First-principles data

According to DFT (PBEsol), the band of the wag of NH2 bonded to Hf and Si (the 3rd highest in wavenumber of 3 such; one mode per cell) at the reacting site after the step N-H* + HfCl4 → N-HfCl3* + HCl on β-Si3N4(0001) surface terminated with 6.0 NH2 and 6.0 NH per nm² (A_cell = 1.5 nm²) (remark: not checked against measurements; the product may have lower forms; less sure, as it couples to atoms that were held) has an IR intensity per cell with the field normal to the surface of 15 km/mol.
According to rev-vdW-DF2, the band of the bend of OH bonded to Si (one mode per cell) at the reacting site after the step Hf-O-H* + Hf(NMe2)4 → Hf-O-Hf(NMe2)3* + HNMe2 (earlier: HfCl4 binds at O-H and loses Cl as HCl, then H2O replaces the grafted group's Cl with OH, releasing HCl (three times)) on α-cristobalite SiO2(101) with 4.9 single silanols per nm² (1.6 nm² cell) (remark: not checked against measurements; the product may have lower forms) has an IR intensity per cell with the field normal to the surface of 11 km/mol.
At the rev-vdW-DF2 level, the band of the twist of CH2 bonded to C and N (mixed with the rock of CH3 bonded to C; the lower in wavenumber of 2 such; one mode per cell) at the reacting site after the step O-H* + Hf(NEtMe)4 → O-Hf(NEtMe)3* + HNEtMe on Si(100)-(2×1):H,OH (one of each per dimer, OH at the same end of every dimer in a row) (A_cell = 1.2 nm²) (remark: not checked against measurements; the product may have lower forms) shows an IR intensity per cell with the field normal to the surface of 0.2 km/mol.